DFT results

Q: What does MACE-MPA-0 (machine-learned potential) give for Ge2BiSbTe5 (Cm) (remark: without LO-TO splitting)?
A: The highest zone-center phonon is 157 cm⁻¹.

In experiments on unstrained MgTiO3 (geikielite (hexagonal), R-3), the refractive index is 2.19 (mean index).
Task: estimate the PBEsol result for LiNbO3-type magnesium titanium trioxide (uniaxially strained by +1% along [11$\bar{2}$0]).
Answer: lowest optical phonon at the zone centre (negative if imaginary) 237.2 cm⁻¹, mean electronic relative permittivity 5.149 and long-wavelength refractive index (mean over directions) 2.269

Task: estimate the PBEsol result for ordered InP$_{0.75}$Sb$_{0.25}$ (I$\bar{4}$2m).
Answer: shear modulus (Hill average) 28.53 GPa, Young's modulus (Hill average) 73.77 GPa, elastic constant C11 84.74 GPa, elastic constant C12 46.66 GPa and elastic constant C13 46.87 GPa

Q: What does PBEsol give for Li$_4$IClBr$_2$ (I$\bar{4}$)?
A: The shear modulus (Hill average) is 6.24 GPa, the Young's modulus (Hill average) is 17.00 GPa, the highest zone-centre vibration of the computed cell is 369.5 cm⁻¹, the energy of mixing from Li2ClBr and Li2IBr in the I-42d structure is 6.414 meV/atom, the Poisson's ratio (Hill average) is 0.362 and the longitudinal speed of sound in a polycrystal is 3.150 km/s.